Simulation summary

At the r²SCAN level, BeTiO3 (R3c) (temperature: 600) shows a κL along the highest-κ direction at 600 K (r2SCAN, BTE) of 4.08 W m⁻¹ K⁻¹, a lattice contribution to the thermal conductivity along the least conducting axis at 600 K, calculated by solving the BTE with the r²SCAN functional of 3.80 W m⁻¹ K⁻¹, a ratio of maximum to minimum directional lattice thermal conductivity at 600 K from the Boltzmann transport equation with the r2SCAN functional of 1.07, a r2SCAN-BTE orientationally averaged lattice thermal conductivity at 600 K in the isotopically pure limit of 3.99 W m⁻¹ K⁻¹, a r2SCAN BTE mode-averaged phonon linewidth normalized by frequency at 600 K of 7.9 % and a r2SCAN BTE coherent share of κ_lat at 600 K of 34 %. According to r²SCAN, NbO(PO4) (Imm2) (temperature: 600) has a κL along the highest-κ direction at 600 K (r2SCAN, BTE) of 5.14 W m⁻¹ K⁻¹, a r2SCAN-BTE orientationally averaged lattice thermal conductivity at 600 K in the isotopically pure limit of 4.64 W m⁻¹ K⁻¹, a τ_4ph⁻¹/τ_tot⁻¹ for heat-carrying modes (r2SCAN-BTE, T = 600 K) of 26 % and a Λ at κ_cum/κL = 0.5 (r2SCAN phonon BTE, 600 K) of 5.3 nm. According to r²SCAN, SrCeV2O8 (I-4m2, tetragonal) has a κL along the highest-κ direction at 600 K (r2SCAN, BTE) of 2.92 W m⁻¹ K⁻¹, a Λ at κ_cum/κL = 0.5 (r2SCAN phonon BTE, 600 K) of 7.6 nm, a r2SCAN-BTE orientationally averaged lattice thermal conductivity at 600 K in the isotopically pure limit of 2.29 W m⁻¹ K⁻¹ and a τ_4ph⁻¹/τ_tot⁻¹ for heat-carrying modes (r2SCAN-BTE, T = 600 K) of 20 %.